{"formula": "SrGa2As2", "sg": "No. 166", "xc": "r²SCAN+rVV10", "Bader partial charge averaged over Sr sites [e]": 1.39, "Bader partial charge averaged over Ga sites [e]": 0.52, "Bader partial charge averaged over As sites [e]": -1.22}
{"formula": "SrPt3Ge", "sg": "No. 63", "xc": "r2SCAN", "Bader partial charge averaged over Sr sites [e]": 1.44, "Bader partial charge averaged over Pt sites [e]": -0.68, "Bader partial charge averaged over Ge sites [e]": 0.59}
{"formula": "BaSrEuBiO6", "sg": "No. 2", "xc": "r2SCAN", "Bader partial charge averaged over Ba sites [e]": 1.57, "Bader partial charge averaged over Sr sites [e]": 1.64, "Bader partial charge averaged over Eu sites [e]": 2.06, "Bader partial charge averaged over Bi sites [e]": 2.57, "Bader partial charge averaged over O sites [e]": -1.31}
{"formula": "C16H26N2S2", "sg": "No. 2", "xc": "r²SCAN+rVV10", "Bader partial charge averaged over C sites [e]": 0.09, "Bader partial charge averaged over H sites [e]": 0.01, "Bader partial charge averaged over N sites [e]": -1.13, "Bader partial charge averaged over S sites [e]": 0.20}
{"formula": "Y3Pt4Si2", "sg": "No. 12", "xc": "r2SCAN", "Bader partial charge averaged over Y sites [e]": 1.82, "Bader partial charge averaged over Pt sites [e]": -1.66, "Bader partial charge averaged over Si sites [e]": 0.59}
{"formula": "In3PaBr7", "sg": "Cm", "xc": "r²SCAN+rVV10", "Bader partial charge averaged over In sites [e]": 0.75, "Bader partial charge averaged over Pa sites [e]": 2.31, "Bader partial charge averaged over Br sites [e]": -0.65}
{"formula": "RbAgI3", "sg": "No. 36", "xc": "r²SCAN+rVV10", "Bader partial charge averaged over Rb sites [e]": 0.85, "Bader partial charge averaged over Ag sites [e]": 0.33, "Bader partial charge averaged over I sites [e]": -0.39}
{"formula": "NbOF3", "sg": "No. 63", "xc": "r²SCAN+rVV10", "Bader partial charge averaged over Nb sites [e]": 3.07, "Bader partial charge averaged over O sites [e]": -1.07, "Bader partial charge averaged over F sites [e]": -0.67}
{"formula": "Mg3Pd2Zn4", "sg": "C2/m", "xc": "r2SCAN", "Bader partial charge averaged over Mg sites [e]": 1.55, "Bader partial charge averaged over Pd sites [e]": -1.51, "Bader partial charge averaged over Zn sites [e]": -0.40}
{"formula": "LaMn2GeP", "sg": "No. 107", "xc": "r2SCAN", "Bader partial charge averaged over La sites [e]": 1.47, "Bader partial charge averaged over Mn sites [e]": 0.55, "Bader partial charge averaged over Ge sites [e]": -1.14, "Bader partial charge averaged over P sites [e]": -1.44}
{"formula": "CoPt9In2", "sg": "P4/mmm", "xc": "r2SCAN", "Bader partial charge averaged over Co sites [e]": 0.81, "Bader partial charge averaged over Pt sites [e]": -0.34, "Bader partial charge averaged over In sites [e]": 1.14}
{"formula": "Sr4Pd3Pt", "sg": "No. 25", "xc": "r2SCAN", "Bader partial charge averaged over Sr sites [e]": 1.31, "Bader partial charge averaged over Pd sites [e]": -1.24, "Bader partial charge averaged over Pt sites [e]": -1.51}
{"formula": "CuTaF6", "sg": "No. 87", "xc": "r2SCAN", "Bader partial charge averaged over Cu sites [e]": 0.97, "Bader partial charge averaged over Ta sites [e]": 3.24, "Bader partial charge averaged over F sites [e]": -0.70}
{"formula": "IrGaB", "sg": "No. 63", "xc": "r2SCAN", "Bader partial charge averaged over Ir sites [e]": -0.66, "Bader partial charge averaged over Ga sites [e]": 0.31, "Bader partial charge averaged over B sites [e]": 0.35}
{"formula": "C8H5BrO4", "sg": "No. 2", "xc": "r²SCAN+rVV10", "Bader partial charge averaged over C sites [e]": 0.41, "Bader partial charge averaged over H sites [e]": 0.33, "Bader partial charge averaged over O sites [e]": -1.24, "Bader partial charge averaged over Br sites [e]": 0.02}
{"formula": "Mg3TiNi2", "sg": "No. 227", "xc": "r2SCAN", "Bader partial charge averaged over Mg sites [e]": 1.39, "Bader partial charge averaged over Ti sites [e]": 1.04, "Bader partial charge averaged over Ni sites [e]": -2.61}
{"formula": "Tl3Th2PuTe6", "sg": "No. 12", "xc": "r²SCAN+rVV10", "Bader partial charge averaged over Tl sites [e]": 0.49, "Bader partial charge averaged over Th sites [e]": 1.89, "Bader partial charge averaged over Pu sites [e]": 1.37, "Bader partial charge averaged over Te sites [e]": -1.10}
{"formula": "ScIr5P", "sg": "P4/mmm", "xc": "r2SCAN", "Bader partial charge averaged over Sc sites [e]": 1.65, "Bader partial charge averaged over Ir sites [e]": -0.35, "Bader partial charge averaged over P sites [e]": 0.11}
{"formula": "La3MgN", "sg": "No. 65", "xc": "r²SCAN+rVV10", "Bader partial charge averaged over La sites [e]": 0.89, "Bader partial charge averaged over Mg sites [e]": -0.84, "Bader partial charge averaged over N sites [e]": -1.84}
{"formula": "Ni4ZnAl5", "sg": "No. 123", "xc": "r2SCAN", "Bader partial charge averaged over Ni sites [e]": -1.95, "Bader partial charge averaged over Zn sites [e]": -0.82, "Bader partial charge averaged over Al sites [e]": 1.72}
{"formula": "Sr2Ni2Ge", "sg": "No. 166", "xc": "r²SCAN+rVV10", "Bader partial charge averaged over Sr sites [e]": 0.85, "Bader partial charge averaged over Ni sites [e]": -0.61, "Bader partial charge averaged over Ge sites [e]": -0.48}
{"formula": "TiAl5", "sg": "No. 65", "xc": "r2SCAN", "Bader partial charge averaged over Ti sites [e]": 0.89, "Bader partial charge averaged over Al sites [e]": -0.18}
{"formula": "TiTaPdAu", "sg": "No. 99", "xc": "r2SCAN", "Bader partial charge averaged over Ti sites [e]": 1.32, "Bader partial charge averaged over Ta sites [e]": 0.50, "Bader partial charge averaged over Pd sites [e]": -0.79, "Bader partial charge averaged over Au sites [e]": -1.03}
{"formula": "SrHfF6", "sg": "P21/c", "xc": "r2SCAN", "Bader partial charge averaged over Sr sites [e]": 1.77, "Bader partial charge averaged over Hf sites [e]": 2.92, "Bader partial charge averaged over F sites [e]": -0.78}
{"formula": "TaNb2VSe8", "sg": "No. 160", "xc": "r²SCAN+rVV10", "Bader partial charge averaged over Ta sites [e]": 1.64, "Bader partial charge averaged over Nb sites [e]": 1.52, "Bader partial charge averaged over V sites [e]": 1.38, "Bader partial charge averaged over Se sites [e]": -0.76}
{"formula": "CmCoH4", "sg": "No. 63", "xc": "r2SCAN", "average QTAIM charge on Cm [e]": 1.74, "Bader partial charge averaged over Co sites [e]": 0.30, "Bader partial charge averaged over H sites [e]": -0.51}
{"formula": "Ca2CeMoO6", "sg": "No. 14", "xc": "r²SCAN+U", "Bader partial charge averaged over Ca sites [e]": 1.60, "Bader partial charge averaged over Ce sites [e]": 2.32, "Bader partial charge averaged over Mo sites [e]": 2.37, "Bader partial charge averaged over O sites [e]": -1.31}
{"formula": "K3Lu(PO4)2", "sg": "No. 11", "xc": "r2SCAN", "Bader partial charge averaged over K sites [e]": 0.87, "Bader partial charge averaged over Lu sites [e]": 2.30, "Bader partial charge averaged over P sites [e]": 3.86, "Bader partial charge averaged over O sites [e]": -1.58}
{"formula": "K5ClF4", "sg": "No. 166", "xc": "r2SCAN", "Bader partial charge averaged over K sites [e]": 0.87, "Bader partial charge averaged over Cl sites [e]": -0.83, "Bader partial charge averaged over F sites [e]": -0.87}
{"formula": "BaV2O6", "sg": "No. 12", "xc": "r2SCAN", "Bader partial charge averaged over Ba sites [e]": 1.69, "Bader partial charge averaged over V sites [e]": 2.30, "Bader partial charge averaged over O sites [e]": -1.05}
{"formula": "C3H3NOS2", "sg": "P21/c", "xc": "r²SCAN+rVV10", "Bader partial charge averaged over C sites [e]": 0.46, "Bader partial charge averaged over H sites [e]": 0.27, "Bader partial charge averaged over O sites [e]": -1.23, "Bader partial charge averaged over N sites [e]": -1.34, "Bader partial charge averaged over S sites [e]": 0.20}
{"formula": "Mo4Fe3", "sg": "No. 191", "xc": "r2SCAN", "Bader partial charge averaged over Mo sites [e]": 0.18, "Bader partial charge averaged over Fe sites [e]": -0.25}